Computed values

[HSE06 on r²SCAN geometries] glassy InGaZnO4, Zn atom (bonded to 4 O; 3.41 Å from the defect) at interstitial H (charge +1; as a hydroxyl; nearest metals Ga at 2.3 Å, Zn at 2.4 Å, Zn at 2.6 Å, In at 2.8 Å and In at 2.8 Å) (remark: such values missed their lab check; a learned potential made the glass; includes a lasting rearrangement of the glass): ⁶⁷Zn NMR quadrupolar coupling parameter C_Q = -14.9 MHz